{"compound": "Ca3Al2Ge4", "space_group": "C2/m", "method": "r²SCAN", "absorption of a small sphere in water (400 to 700 nm) [μm²/μm³]": 11, "absorption of a small sphere in water (700 to 1350 nm) [μm²/μm³]": 7.2}
{"compound": "Sc5PSe5", "space_group": "C2/m", "method": "r²SCAN", "absorption of a small sphere in water (400 to 700 nm) [μm²/μm³]": 6.9, "absorption of a small sphere in water (700 to 1350 nm) [μm²/μm³]": 16}
{"compound": "Ti5Mo", "space_group": "P4/mmm", "method": "r²SCAN", "absorption of a small sphere in water (400 to 700 nm) [μm²/μm³]": 14, "absorption of a small sphere in water (700 to 1350 nm) [μm²/μm³]": 5.3}
{"compound": "SrSi2", "space_group": "P4332", "method": "r²SCAN", "absorption of a small sphere in water (400 to 700 nm) [μm²/μm³]": 9.0, "absorption of a small sphere in water (700 to 1350 nm) [μm²/μm³]": 1.4}